{"compound": "BaRh5P3", "space_group": "Cmcm", "method": "r²SCAN", "absorption cross section per unit volume of a small sphere in water from 400 to 700 nm [μm²/μm³]": 14, "absorption cross section per unit volume of a small sphere in water from 700 to 1350 nm [μm²/μm³]": 4.6}
{"compound": "ScMg2Al", "space_group": "Pmmm", "method": "r²SCAN", "absorption cross section per unit volume of a small sphere in water from 400 to 700 nm [μm²/μm³]": 18, "absorption cross section per unit volume of a small sphere in water from 700 to 1350 nm [μm²/μm³]": 4.9}
{"compound": "Nb4Rh", "space_group": "Fmmm", "method": "r²SCAN", "absorption cross section per unit volume of a small sphere in water from 400 to 700 nm [μm²/μm³]": 13, "absorption cross section per unit volume of a small sphere in water from 700 to 1350 nm [μm²/μm³]": 2.8}
{"compound": "Ti2NbAuN", "space_group": "P4/mmm", "method": "r²SCAN", "absorption cross section per unit volume of a small sphere in water from 400 to 700 nm [μm²/μm³]": 15, "absorption cross section per unit volume of a small sphere in water from 700 to 1350 nm [μm²/μm³]": 4.2}
{"compound": "Y2Sc2Ge2C", "space_group": "I4/mmm", "method": "r²SCAN", "absorption cross section per unit volume of a small sphere in water from 400 to 700 nm [μm²/μm³]": 16, "absorption cross section per unit volume of a small sphere in water from 700 to 1350 nm [μm²/μm³]": 4.3}
{"compound": "La2PdGa2", "space_group": "C2/m", "method": "r²SCAN", "absorption cross section per unit volume of a small sphere in water from 400 to 700 nm [μm²/μm³]": 15, "absorption cross section per unit volume of a small sphere in water from 700 to 1350 nm [μm²/μm³]": 4.2}
{"compound": "Pd2SbTe2", "space_group": "C2/m", "method": "r²SCAN", "absorption cross section per unit volume of a small sphere in water from 400 to 700 nm [μm²/μm³]": 15, "absorption cross section per unit volume of a small sphere in water from 700 to 1350 nm [μm²/μm³]": 3.7}
{"compound": "Ta3Mo2Rh", "space_group": "Cmmm", "method": "r²SCAN", "absorption cross section per unit volume of a small sphere in water from 400 to 700 nm [μm²/μm³]": 10, "absorption cross section per unit volume of a small sphere in water from 700 to 1350 nm [μm²/μm³]": 3.1}